- near-interfacial Ge DB with three back bonds to Si in a stack of SiO$_2$ on strain-relaxed (001) Si$_{0.75}$Ge$_{0.25}$, 0.5 Å into the Si0.75Ge0.25 from interface 2, total charge +1, reaction: Ge-H + H in a bond of the channel → bare Ge + H2: HSE06 (remark: one path at one site in one model; may include a change elsewhere in the stack; this method missed its lab check) E$_{TS}$ relative to isolated DB⁰ + H$_2$(g) + h⁺ at the Si$_{0.75}$Ge$_{0.25}$ VBM 0.97 eV, ΔE of the final state (reference: dangling bond alone at q = 0, free H$_2$, one hole at the Si$_{0.75}$Ge$_{0.25}$ VBM) 0.30 eV